[r²SCAN+rVV10] zb-ZnS(110) at one H2S per top-layer Zn, with 1/3 of the H2S dissociated into SH and H, reaction S-H* + WF6 → S-WF5* + HF (first ligand exchange), lateral cell area of 1.22 nm² (remark: the reference surface relaxed to a lower form): R(H-F) in the transition-state geometry, new bond = 1.14 angstrom, R(W-S) in the transition-state geometry, new bond = 2.50 angstrom, d(S–H) at the TS (bond cleaved) = 1.61 angstrom, d(W–F) at the TS (bond cleaved) = 2.20 angstrom, lower bound on ν_imag at the transition state = 410 cm-1